DFT results

wurtzite aluminum nitride (P6₃mc, hexagonal), (O_N + Sc_Al) complex, charge 0, spin 1/2, about C1 symmetry, nucleus: Al with 3 N at 1.89 to 1.92 Å and 1 O at 1.96 Å, 2.94 Å from the atom with the most spin; HSE06 (remark: the isotropic part lacks core polarization); isotropic ²⁷Al hyperfine coupling a 108 MHz; axial ²⁷Al hyperfine coupling b (A∥ = a + 2b) 15.1 MHz
α-aluminum oxide, (Ga_Al + Zn_Al) complex, charge 0, spin 1/2, about C1 symmetry, nucleus: Al with 6 O at 1.83 to 1.98 Å, 1.88 Å from the atom with the most spin; DD-PBE0 on HSE06 geometries (remark: HSE06, which gave the structure, may spread the hole too far; the isotropic part lacks core polarization); isotropic ²⁷Al hyperfine coupling a -23.5 MHz; axial ²⁷Al hyperfine coupling b (A∥ = a + 2b) 1.24 MHz